Simulation summary

monoclinic BaGaLiP2 [C2/m], (1 1 0) surface plane, 7.6 Å thin film by PET-OMat-S (machine-learned potential) -> γ_surf 0.78 J/m²
hexagonal PtSiZr [P-62m], (10-10) surface plane, 15.1 Å thin film by PET-MAD-S 1.6+D3(BJ) (machine-learned potential) -> γ_surf 2.54 J/m²
tetragonal CdLa2NiSb4 [P-4m2], neutral Ni(Cd), calculated in a cell of 32 atoms by r²SCAN -> avg. 1NN radial relaxation around the defect (+ outward, − inward) -0.113 Å, maximum host-atom displacement Δr_max 0.284 Å
hexagonal CoGa3Ge2La3 [P-62m] by GGA-PBEsol -> magnetization M 0.02 Bohr magnetons per atom
tetragonal PtRh2 [I4/mmm], (1 1 0) surface plane, 9.5 Å thin film by HSE12 -> electronic density of states near the Fermi level (within about 0.2 eV) 0.826 states/eV per atom
tetragonal Ir5RhTi2 [I4/mmm] by r²SCAN -> mean atomic volume 14.3 Å³ per atom
tetragonal LaSiZr [P4/nmm], (1 0 0) surface plane, 10.6 Å thin film by PET-MAD-S 1.6 (machine-learned potential) -> γ_surf 1.37 J/m²
Zn4S3Te [R3m] by SCAN+rVV10 -> calculated widest DOS gap near the Fermi level E_F 0.490 eV, calculated electronic gap between occupied and empty levels 0.490 eV
MgCd4S2Se3 [Cm], Li substituting for Cd (site 2 of 4), 1 in 12 by HSE -> calculated widest DOS gap near the Fermi level E_F 1.972 eV, calculated electronic gap between occupied and empty levels 0.000 eV
orthorhombic MoV6W5 [Immm], (0 0 1) surface plane, 6.4 Å thin film by r²SCAN -> mean NN distance 2.616 Å, slab thickness d between the centres of the outermost atoms 4.295 Å, shortest interatomic distance 2.601 Å
orthorhombic AsCoO4 [Pnc2], neutral V(O) (next to 1 As and 2 Co), 48-atom simulation cell, with respect to the elemental phases by r²SCAN -> energy of formation 3.57 eV
triclinic CdHg5S6 [P1] by SCAN+rVV10 -> calculated widest DOS gap near the Fermi level E_F 1.473 eV, calculated electronic gap between occupied and empty levels 1.473 eV
rhombohedral Ir8O15Si [R3], dopants close together by r²SCAN (remark: doubtful: it includes the strain energy of another functional's geometry) -> pair interaction energy E_int (negative values indicate attraction) 2.270 eV
monoclinic CdPbS2 [C2/m] by SCAN+rVV10 -> mean atomic volume 23.1 Å³ per atom
cubic AlPd4 [P2_13], (0 0 1) surface plane, 9.9 Å thin film by MS-B86bl -> work function φ 4.45 eV
tetragonal ScTe4 [P4/mcc] by r2SCAN+SOC (remark: doubtful: it includes the strain energy of another functional's geometry) -> heat of formation -0.65 eV atom⁻¹
tetragonal Cu5Pd2Rh [I4/mmm], (1 0 0) surface plane, 5.7 Å thin film by HSE (remark: doubtful: it includes the strain energy of another functional's geometry) -> γ_surf 1.53 J/m²
Se3Sn2Sr, (010)-cut slab, roughly 11 angstroms thick, using the ordered phase's crystallographic axes by HSE12 -> E_vac − E_CBM 3.32 eV
hexagonal ordered GaSb0.25P0.75 [P6_3mc] by HSE -> mixing energy relative to GaP and GaSb in the P63mc structure 43.96 meV/atom
tetragonal WO3 [P4/ncc], In substituting for W, 25% In by DFT-LDA -> calculated electronic gap between occupied and empty levels 0.000 eV
orthorhombic FNiO2 [C222_1], (1 1 0) surface plane, 4.0 Å thin film by HSE -> magnetization M 0.25 Bohr magnetons per atom
orthorhombic Br2Cs2I2Pt [Pmm2] by GGA-PBEsol -> mean atomic volume 44.4 Å³ per atom
orthorhombic ordered AlP0.75As0.125Sb0.125 [Amm2], neutral As(P) (site 3 of 3), calculated in a cell of 32 atoms by GGA-PBEsol -> avg. 1NN radial relaxation around the defect (+ outward, − inward) 0.060 Å, maximum host-atom displacement Δr_max 0.063 Å
AgCrTe2 [R-3m] by MGGAC -> magnetization M 0.75 Bohr magnetons per atom
tetragonal P2SbTi5 [I4/mcm] by PBEsol+DMFT -> largest long-lived d-shell local moment in the paramagnetic state 0.122 μB, largest instantaneous d-shell magnetic moment 1.664 μB
hexagonal ScTe [P6_3/mmc], In(Sc), substitution level 1/16 by r2SCAN+SOC (remark: doubtful: it includes the strain energy of another functional's geometry) -> energy of substitution 2.20 eV
LaAt3, I substituting for At (2-fold site) in a sheet, 1 in 24 by DFT-LDA -> VBM depth below vacuum 5.84 eV
Cs2RbMnO4 [Imm2], (100) surface, 12.5 Å film by r²SCAN -> magnetization M 0.25 Bohr magnetons per atom
tetragonal AlNb2Ru3 [P4/mmm], (1 1 0) surface plane, 6.6 Å thin film by GGA-PBEsol -> work function φ 4.65 eV
orthorhombic MgSiN2 [Pna21], As substituting for Si, 1 in 8 by r2SCAN+rVV10 -> total spin magnetic moment of the cell 1 μB, largest local magnetic moment (spin contribution) 0.287 μB
tetragonal Cu2S4SiSr [I-42m], (1 0 0) surface plane, 15.3 Å thin film by HSE -> mean NN distance 2.284 Å, slab thickness d between the centres of the outermost atoms 15.07 Å, shortest interatomic distance 2.117 Å
MgV5Ru6, (001) film, about 13 Å thick ({110} on the underlying cubic axes), with Fe for the outermost Ru by r²SCAN (remark: doubtful) -> electronic density of states near the Fermi level (within about 0.2 eV) 0.731 states/eV per atom, DOS spin polarization near E_F -23.63 %, largest local magnetic moment (spin contribution) 2.617 μB